DFT results

Compound & Space group & System & Functional & Remark & Result \\
\hline
TiI4* + H* → TiI3* + HI* on Al-terminated Al3Ti(110) & - & - & rev-vdW-DF2 & this method missed its lab check; probably too high; only an estimate, as no saddle converged & energy barrier measured from the isolated adsorbed reactants 1.73 eV \\
two-atom system of uncharged F and S in free space & - & lowest state identified, atoms colliding head-on, vs. initial relative kinetic energy & scalar-relativistic LDA & not checked against measurements & r_min(E = 1000 eV) 0.3422 Å; r_min(E = 3000 eV) 0.2099 Å \\
Si(111) with an on-top H monolayer (one per top Si) plus an additional 5.2 HF per nm² & - & recoil ejection of SiF3 from the surface, outward momentum normal to the surface imparted to the entire SiF3 moiety, attached via 1 Si–Si bond with its Si lying 1.13 Å beneath the topmost atom, 1.15 nm² simulation cell, 0 K & r2SCAN molecular dynamics & this method missed its lab check on differences between elements' cohesive energies; the threshold for a recoil of one of its atoms alone could be quite different & threshold recoil energy (at which the Si leaves as SiF3(SiH2)) 6.02 eV \\
regular Zn–O bond near the interface between amorphous InGaZn4O7 and amorphous Al2O3 on top of it & - & 0.2 Å into the amorphous Al2O3 from interface 1, total charge 0, reaction: Zn-O + H2O → Zn-OH + H-O & r2SCAN & one path at one site in one model; only H's modes are counted; not checked against measurements & zero-point energy correction to the forward activation energy, with hydrogen -0.022 eV; zero-point vibrational energy (ZPVE) correction to the forward barrier height, deuterium case -0.016 eV; zero-point shift of the backward barrier, protium -0.038 eV; change in reverse barrier height due to zero-point energy, D case -0.027 eV; ΔE_ZPE (reaction, H) 0.016 eV; reaction-energy shift from zero-point motion for ²H 0.011 eV \\
GeSi3 & P-4m2, no. 115 & carbon at an interstitial site, ordered alloy & DD-RSH-CAM & a lower state may be missing; a charge may not be stable; this method missed its lab check & lowest thermodynamically stable charge state -1 e \\
Cd & P63/mmc & slip by 1/3[-1-123] on (11-22) & r2SCAN & not checked against measurements & unstable stacking fault energy γ_usf with relaxation only normal to the slip plane 427 mJ/m²; normalized displacement at the GSFE curve maximum, with atoms relaxed only normal to the fault plane 0.71; τ_max (relaxed only along the normal) 4.86 GPa \\
clean Ru(0001) surface & - & reaction HfCp(OMe)3 → C8H13HfO3* + H* (by C-H scission; HfCp(OMe)3 = (cyclopentadienyl)trimethoxohafnium) at a full inhibitor layer of acetic acid (bound by AcOH → C2H3O2* + ½ H2; 7.6 per nm²), less one molecule per cell,, 1.57 nm² slab cell, gas phase at 10 Pa & transition-state theory on optB88-vdW//r2SCAN+rVV10 & not checked against measurements; with estimated vibrations & activation energy for reaction out of the adsorbed state from the Arrhenius equation at 250 °C 1.58 eV; log10 of the rate constant from the adsorbed state in s⁻¹ at 250 °C -6.8; decadic logarithm of the reverse reaction rate constant, k in s⁻¹, at 250 °C 11.5; log10 of the reactive sticking probability at 250 °C -17.0 \\
gaseous SnMe3(tBu) & - & name: (tert-butyl)trimethyltin & ωB97M-V//ωB97X-D3(BJ) & - & E(cation//cation) − E(cation//neutral) -0.93 eV \\
InGaZnO4 in a low-density amorphous state at 5.53 g/cm³ & - & O atom (bonded to 2 In and 1 Ga at 1.81 to 2.11 Å), non-defective cell, melt-quench realization 3 & r2SCAN & such values missed their lab check; a learned potential made the glass & ¹⁷O quadrupolar coupling constant C_Q 3.62 MHz; quadrupolar asymmetry parameter ηQ 0.67 \\
cation–anion codoped Pca2₁ ZrO2 (Ga on 3.12% of cation sites, F on 1.56% of anion sites) & - & zero pressure, one Zr31GaO63F SQS & PBEsol & not checked against measurements & a lattice parameter 5.260 Å; unit-cell dimension along the b axis 5.047 Å; c-axis lattice parameter 5.068 Å \\
gaseous GeH2(CF3) & - & name: dihydrido(trifluoromethyl)germanium & binary-encounter-Bethe (BEB) theory on Hartree-Fock orbitals with an ωB97M-V threshold & not checked against measurements & electron-impact total ionization cross section (TICS) at 10 eV 0.0793 Å²; electron-impact total ionization cross section (TICS) at 12 eV 0.308 Å²; electron-impact total ionization cross section (TICS) at 15 eV 0.812 Å²; electron-impact total ionization cross section (TICS) at 20 eV 1.96 Å²; electron-impact total ionization cross section (TICS) at 30 eV 4.40 Å²; electron-impact total ionization cross section (TICS) at 50 eV 6.80 Å² \\
vacuum-separated HfO2 (101) slab containing 8 cation planes and constructed from the non-centrosymmetric orthorhombic structure (space group Pca2_1) & - & bulk P along [001], NH3 surface density of 3 per 36 Å² on each of the two faces & r2SCAN+rVV10 & not checked against measurements; it may have no barrier to the lower form; only metastable & cation layer 1 effective coordination number (layers numbered from the +P face) 6.3; cation layer 2 effective coordination number (layers numbered from the +P face) 6.7; cation layer 3 effective coordination number (layers numbered from the +P face) 6.7; cation layer 4 effective coordination number (layers numbered from the +P face) 6.6; cation layer 5 effective coordination number (layers numbered from the +P face) 6.5; cation layer 6 effective coordination number (layers numbered from the +P face) 6.5 \\
α-cristobalite SiO2(101) terminated by 4.9 non-geminal single silanol groups per nm² & - & reaction O-SiMe2(NMe2)* + N2O → O-SiMe(NMe2)(OMe)* + N2 (oxidant's insertion; following O-H* + SiMe2(NMe2)2 → O-SiMe2(NMe2)* + HNMe2; the grafted Si is bonded to one O of the surface), in-plane supercell area 1.63 nm² & r2SCAN+rVV10 & not checked against measurements & binding energy before reaction (negative if bound) -0.29 eV; ΔE_rxn from the separated reactants to the separated products -2.90 eV; overall reaction energy at the best site found, separated reactants to separated products -3.04 eV; reaction energy from separated reactants to adsorbed products, before desorption -3.06 eV; product desorption energy 0.16 eV \\
clean Co(0001) surface & - & reaction HfCp(NMe2)3 → C11H22HfN3* + H* (by C-H scission; HfCp(NMe2)3 = (cyclopentadienyl)tris(dimethylamido)hafnium), in-plane cell area 0.84 nm² & r2SCAN+rVV10 & crowded by its periodic images & Bader charge on the reacting Co atom in the transition state 0.02 e; Bader charge on the reacting C atom in the transition state -0.40 e; Bader charge on the reacting H atom in the transition state -0.05 e \\
hfac ligand loss on Rh(111) (RhO(hfac)* → RhO* + hfac*) & - & hfac: hexafluoroacetylacetonate & RPBE//rev-vdW-DF2 & this method puts whole depositions too far uphill & ΔrE for separately adsorbed species 0.68 eV \\
cleavage of the Ge–O bond by HCl in water for the Ge(OH)3-OGeH3 cluster model of GeO2 & - & extra explicit H2O: 3, etchant: 1 mol/L, preassociated, mechanism: associative & LC-ωPBE-D3(BJ)/SMD//B3LYP-D4 & this method missed its lab check & free energy of the pre-reaction complex with respect to the isolated reactants at 25 °C 11.2 kJ/mol; Gibbs free energy of the first transition state (Ge-Cl bond formation and H transfer) relative to the separated reactants at 25 °C 16.5 kJ/mol; Gibbs free energy of the intermediate (adduct) relative to the separated reactants at 25 °C 16.2 kJ/mol; ΔG(isolated reactants → transition state 2) for cleavage of the Ge–O bond at 25 °C 32.4 kJ/mol; Gibbs free energy of the product complex relative to the separated reactants at 25 °C 17.8 kJ/mol \\